With DFT-PBEsol, we obtain for perovskite NaTaO3 ((110) film at -2% biaxial strain, space group Pnma, pseudocubic axes a ≤ b, single domain at 0 K and fixed strain) (remark: the same calculation in r2SCAN+rVV10 missed its lab check; the soft mode is very sensitive to the pseudopotentials) a min. principal dielectric constant (static) of 63.0, a middle eigenvalue of the static dielectric tensor of 116 and a static dielectric constant ε_s (largest principal component) of 226. With PBEsol ΔSCF on r2SCAN+rVV10 geometries, we obtain for a surface Hf atom (bonded to 7 O and H; 2.0 Å below the adsorbate-free surface's top heavy atom) beside intact adsorbed SiH3(NMe2) on monoclinic HfO2(-111) hydroxylated to 2.3 bridged and 2.3 terminal OH groups/nm² (coverage 0.76 per nm²) (remark: its lab check passed, but had no case like this; its calibration, in a metal, may not carry over; less sure for a transition metal in a compound) a binding energy E_b of the hafnium 4f7/2 level with respect to the vacuum level of the surface without adsorbates (calibrated to one measured line) of 21.06 eV. Calculations on InGaZnO4 (R3m) with B on 11.1% of the Zn sites (1.4×10²¹ cm⁻³) (crystal with Ga and Zn in separate layers, periodic array of neutral dopants, at the undoped r2SCAN lattice, site symmetry m, no spin-orbit coupling) with TASK on r2SCAN geometries (remark: not checked against measurements; another form is close in energy, and other methods may prefer it) yield a Fermi level relative to the conduction band minimum in the rigid-band model of the undoped host with the same number of electrons of 1.249 eV and a N(E_F) of the undoped host with rigid bands filled to the same electron concentration of 2.1e+21 per eV per cm³. With PW6B95-D3(BJ)//ωB97X-D3(BJ), we obtain for the reactant complex of the gas-phase protolysis W(OH)2F4 + H2O → W(OH)3F3 + HF (singlet) (remark: not checked against measurements) a ΔH(298 K) relative to separated reactants of -42.4 kJ mol⁻¹. Calculations on aqueous Si(OH)3-CF3 (before any attack on the bond shown by the dash) with ωB97M-V/SMD//B3LYP-D4 yield a Si-C Wiberg bond order (bond to the leaving group) of 0.67, an IAO-derived charge of the silicon center of 1.83 e, a leaving C atom charge (IAO) of 0.56 e, an energy of the highest occupied molecular orbital of -11.665 eV and a LUMO energy (may be a diffuse state) of 0.668 eV. Calculations on a neutral Sb atom on As's site in bare InAs(110) surface (1.57 nm² cell) with HSE06-D3(BJ)//r2SCAN+rVV10 (remark: r2SCAN+rVV10 missed its lab check) yield a segregation energy from the sixth atomic layer to the top atomic layer, negative if favourable of -0.27 eV, a ΔE_seg(L6→L2), negative for favourable segregation of -0.03 eV, a segregation energy from the sixth atomic layer to the third atomic layer, negative if favourable of -0.07 eV and a segregation energy from layer 6 to layer 4, negative if favorable of -0.01 eV. Calculations on the sublimation In2(C5H10N)2(Me)4(s) → In2(C5H10N)2(Me)4(g) (C5H10N has SMILES [NH-]C1CCCC1) (molecular crystal, space group P21, hypothetical packing copied from the Al analogue) with rev-vdW-DF2 (remark: this method missed its lab check on differences between like compounds; the real compound may be bridged, and far less volatile) yield a zero-point energy change on sublimation of -5.1 kJ mol⁻¹. Calculations on one Nb atom on free-standing monolayer 1H-WS2 with two neighbouring S vacancies in the upper face (where it lands from below) with r2SCAN+rVV10 yield a Bader partial charge of niobium of 1.16 e, a Hirshfeld atomic spin moment, Nb of 2.43 Bohr magnetons, a net spin moment of 3 Bohr magnetons, a shortest Nb–S distance d_min of 2.39 Å and a shortest Nb–W distance d_min of 2.97 Å.